formula & method & remark & E$_{form}$ using solid Ru and CH$_4$, HCl and H$_2$ gases as references [eV] \\
\hline
Ru(C$_2$H$_5$)Cl$_3$* on Al/Ru-terminated RuAl(110) & rev-vdW-DF2 & this method missed its lab check & -1.82 \\